Computed values

Ti-Ta-W compound TiTaW6 (space group P4/mmm)
functional: HSE06 hybrid DFT
mean density of states in a window of roughly ±0.4 eV centred on E_F: 0.509 states/eV per atom

Al4AgCu3Pt2Rh2Ti4 (space group I-42m)
functional: r2SCAN+SOC
mean density of states in a window of roughly ±0.4 eV centred on E_F: 0.536 states/eV per atom
alloy formation enthalpy from the P-4m2 parent compounds Ti2RhPtCu2Al2 and Ti2RhPtAg2Al2: 7.018 meV atom⁻¹

LaCu5 (space group F-43m)
functional: r2SCAN meta-GGA
mean density of states in a window of roughly ±0.4 eV centred on E_F: 0.455 states/eV per atom

Mg-Pt-Au compound Mg2Pt5Au (space group Pbam), V_Au^{0} center, 32-atom supercell
functional: r2SCAN meta-GGA
mean density of states in a window of roughly ±0.4 eV centred on E_F: 0.702 states/eV per atom